DFT results

Formula	Space group	Case	Functional	Result
cubic molybdenum	Im-3m	Ru-F pair (Ru on Mo's site and F off-centre on a vacant Mo site), separated by 3.45 Å, their lattice sites by 2.73 Å, no host atom adjacent to both, 5 Mo around F, 108-site supercell	r²SCAN	relaxation volume change ΔV_rel on pairing -0.2 Å³; maximum host-atom displacement 0.10 Å; Ru Bader charge -0.79 e; shortest Ru-Mo interatomic distance 2.68 Å; off-center displacement of Ru 0.03 Å; F Bader charge -0.79 e
orthorhombic nickel monosilicide	Pnma	N-N pair (N off-centre on a vacant Ni site), MnP type structure, 96-site supercell, 2.60 Å apart, on lattice sites 2.65 Å apart, sharing no host neighbours, one N beside 3 Si, one N beside 3 Si and 1 Ni	r²SCAN	relaxation volume change ΔV_rel on pairing -3.4 Å³; maximum host-atom displacement 0.60 Å; net Bader charge of nitrogen, the lower of its 2 different values -2.26 e; q_Bader(N), higher of 2 distinct values -2.18 e; d_min(N–Si), lower of 2 distinct values 1.77 Å; shortest N-Si interatomic distance, higher of 2 distinct values 1.79 Å